DFT results

| compound | space group | functional | smallest first-neighbour distance of actinium [Å] | longest Ac bond length in the first coordination shell [Å] |
|---|---|---|---|---|
| Ac1 La1 S2 Se2 Tl2 | P2/m, monoclinic | r2SCAN | 3.004 | 3.108 |